Simulation summary

r2SCAN+rVV10 run on bare (-111) surface of monoclinic ZrO2, F atom (in F4W; bonded to W, and to Zr of the surface; F-W 2.18 Å, F-surface Zr 2.10 Å) of the adsorbed product of the step WF5* → WF4* + F* (earlier: WF6 dissociates at its bond to F), adsorbed at an areal density of 0.75/nm² (remark: the product may have lower forms) finished: height above the adsorbate-free surface's top heavy atom = 1.0 Å
r2SCAN+rVV10 run on bare C54-TiSi2(001), Mo atom (bonded to O and 4 Cl, and to 2 Si and Ti of the surface) of intact adsorbed MoOCl4, coverage 0.64 per nm² (remark: the thin slab distorts; the surface is metastable, as it has a lower form; partly dissociated, with a bond stretched by over 18%; at best metastable, as a reacted form is lower) finished: height above the adsorbate-free surface's top heavy atom = 2.0 Å
r2SCAN+rVV10 run on α-cristobalite SiO2(101) slab with single (Q3) silanols at a coverage of 4.9 nm⁻², Hf atom (in C2H3Cl2HfO2; bonded to 2 O and 2 Cl, and to 2 O of the surface) of the adsorbed product of the step O-HfCl3* + AcOH → O-HfCl2(OAc)* + HCl (earlier: HfCl4 binds at O-H and loses Cl as HCl), adsorbed at an areal density of 0.61/nm² (remark: the product may have lower forms) finished: height above the adsorbate-free surface's top heavy atom = 1.3 Å
r2SCAN+rVV10 run on Si0.5Ge0.5(100)-(2×1), with one Cl on each dimer atom, O atom (bonded to 2 Si of the surface; O-surface Si 1.62 to 1.64 Å) of reacted O3 (split into 2 × O (on Si) and O (on Ge and Si)), coverage 0.82 per nm² (remark: one random arrangement of the alloy; other products may be lower) finished: height above the adsorbate-free surface's top heavy atom = -3.4 Å
r2SCAN+rVV10 run on beta-Ga2O3 (010) (clean surface), F atom (in F4Mo; bonded to Mo, and to Ga of the surface; F-Mo 1.99 Å, F-surface Ga 1.94 Å) of reacted MoF6 (split into F4Mo (on Ga and O) and 2 × F (on Ga)), adsorbed at an areal density of 0.73/nm² (remark: the surface is metastable, as it has a lower form; other products may be lower) finished: height above the adsorbate-free surface's top heavy atom = 1.2 Å
r2SCAN+rVV10 run on Ir(111), with a quarter layer of O in fcc hollows (2×2), Cl atom (bonded to Mo; Cl-Mo 2.26 Å; one of 2 alike) of intact adsorbed MoCl5, coverage 0.98 per nm² (remark: may be in another magnetic state; at best metastable, as a reacted form is lower; a bond of the surface opens) finished: height above the adsorbate-free surface's top heavy atom = 3.2 Å
r2SCAN+rVV10 run on fluorinated monoclinic HfO2(-111) with a surface F density of 18.3 × 10¹⁴ cm⁻², F atom (bonded to C; F-C 1.35 Å) of intact adsorbed hexafluorobutadiene, adsorbed at an areal density of 0.76/nm² (remark: the surface is metastable, as it has a lower form) finished: height above the adsorbate-free surface's top heavy atom = 2.2 Å
r2SCAN+rVV10 run on a-Ta2O5 with OH coverage of 4.7 nm⁻², Mo atom (bonded to 2 O and 2 Cl, and to 2 O of the surface) of intact adsorbed MoO2Cl2, adsorbed at an areal density of 0.79/nm² (remark: one small patch, and a learned potential made the glass; the surface is metastable, as it has a lower form) finished: height above the adsorbate-free surface's top heavy atom = -0.7 Å